Computed values

Within DFT (r2SCAN), a neutral zirconium-on-ruthenium antisite (next to 4 Hf and 4 Zr) in intermetallic Hf3ZrRu4 (space group Pmmm) (supercell of 32 atoms) is found to have a mean radial displacement of the defect's first coordination shell (positive outward) of 0.058 angstrom and a largest atomic shift in the host crystal of 0.062 angstrom. Ga6PSb5 (space group P3m1) was studied in AM05, where its calculated energy gap between occupied and unoccupied states equals 0.000 eV.